Calculated properties

| Compound | Symmetry | Functional | Volume [Å³/atom] |
|---|---|---|---|
| rhombohedral Y₆UO₁₂ | R-3 | PBEsol | 13.8 |
| trigonal Ta₂W₃Mo₄ | P-3m1 | HISS | 15.9 |